Within PET-OMat-S (machine-learned potential), SnGeSi$_{4}$N$_{8}$ [No. 82] is found to have a bulk modulus K of 214 GPa.